Calculated properties

1. Ba5Bi2OTe (P4/mmm): r2SCAN+rVV10 dE_g/dP -47.3 meV/GPa, computed volume deformation potential of the band gap aV 1.63 eV, computed direct-gap volume deformation potential aV 1.63 eV, bulk modulus 34.6 GPa